Simulation summary

| compound | system | method | remark | (+2/+1) charge transition level above the VBM of orthorhombic Hf0.5Zr0.5O2 [eV] |
|---|---|---|---|---|
| O vacancy with added H near the interface of orthorhombic Hf0.5Zr0.5O2(100) on amorphous SiO2 | d = 0.7 Å from interface 1, in the o-Hf0.5Zr0.5O2 region | HSE06 | one site in one model; a metastable level; the passivant doesn't stay bonded at the defect; its depth differs with its charge; this method missed its lab check | 1.93 |